Task: estimate the DFT-r2SCAN result for the (100) face of LiP (lithium monophosphide) (P2_1/c, no. 14).
Answer: ionization energy 3.7 eV

Task: estimate the DFT-r2SCAN result for a CaMgNdO6Ta(010) slab (Pc, no. 7) (remark: 4f levels left out).
Answer: ionization energy 6.2 eV

Q: What does DFT-r2SCAN give for a pyrochlore calcium pyroniobate(211) slab?
A: The ionization energy is 5.8 eV.

Q: What does DFT-r2SCAN give for a NaCl-type barium telluride(100) slab?
A: The ionization energy is 4.5 eV.
Experimentally, BaTe (cubic, Fm-3m) has an ionisation energy of 4.8 eV (298 K, photoelectric threshold).

Task: estimate the DFT-r2SCAN result for a Mg3SSe2(01-12) slab (P-3m1, no. 164).
Answer: ionization energy 5.4 eV

Q: What does DFT-r2SCAN give for a GaHo3O6(110) slab (Cmc2_1, no. 36) (remark: 4f levels left out)?
A: The ionization energy is 5.7 eV.

Task: estimate the DFT-r2SCAN result for the (021) surface of LaBiO4 (C2/c).
Answer: ionization energy 5.8 eV

Q: What does r²SCAN+rVV10 give for an Ag2F8Sn(001) slab (C2/m, no. 12)?
A: The ionization energy is 7.6 eV.

Task: estimate the r²SCAN+rVV10 result for an AsKLi2(011) slab (Pmmn, no. 59).
Answer: ionization energy 2.4 eV

Task: estimate the r²SCAN+rVV10 result for a HgMg2Se5Zn2(001) slab (I-4m2, no. 119).
Answer: ionization energy 6.2 eV

Q: What does DFT-r2SCAN give for a NY2(0001) slab (R-3m, no. 166)?
A: The ionization energy is 3.8 eV.

Q: What does r²SCAN+rVV10 give for a Ca2CdHgS4(101) slab (I-42m, no. 121)?
A: The ionization energy is 5.8 eV.

Task: estimate the r²SCAN+rVV10 result for an InNaTe4Zn2(101) slab (I-42m, no. 121).
Answer: ionization energy 5.2 eV

Q: What does DFT-r2SCAN give for a HfSnTi2(110) slab (Cmcm, no. 63)?
A: The ionization energy is 3.9 eV.

Task: estimate the DFT-r2SCAN result for a Ba2CuO6U(112) slab (I4/m, no. 87).
Answer: ionization energy 5.3 eV

Q: What does r²SCAN+rVV10 give for the (0001) surface of AlTe (P63/mmc)?
A: The ionization energy is 5.2 eV.